DFT results

δ-Al3Ni2 / PW91 / energy of formation: -0.61 eV per atom [experimental value: formation enthalpy = -282.4 kJ/mol (hexagonal, 298 K)]
rhombohedral Hf3ZrN4 (space group R-3m) / PET-MAD-S 1.6 (machine-learned potential) / energy of formation: -1.93 eV per atom
rhombohedral Sc2InGaO6 (space group R3) / MACE-MPA-0 (machine-learned potential) / energy of formation: -2.73 eV per atom
rhombohedral In2Ga2As3Sb (space group R3m) / PBEsol / energy of formation: -0.19 eV per atom
α-gallium(III) oxide (space group R-3c) / LDA (remark: doubtful: it includes the strain energy of another functional's geometry) / energy of formation: -2.13 eV per atom [experimental value: Ga2O3 (C2/m): formation enthalpy = -255.8 kcal/mol (298 K, combustion)]
HfTiZr2O8 (space group P1) / r2SCAN (remark: doubtful: it includes the strain energy of another functional's geometry) / energy of formation: -3.69 eV per atom
cubic MgAg2Al (space group Fm-3m) / PET-OMAD-S (machine-learned potential) / energy of formation: -0.20 eV per atom
cubic SnGe (space group F-43m) / PBE (remark: doubtful: it includes the strain energy of another functional's geometry) / energy of formation: 0.04 eV per atom